C14H12N2NiO2 (P2_1/c) by r2SCAN+rVV10 -> electron mass (along b) 2.4 m_e, electron mass (at 2° from the normal to the ab plane) 2.9 m_e, electron mass (at 2° from a) 14 m_e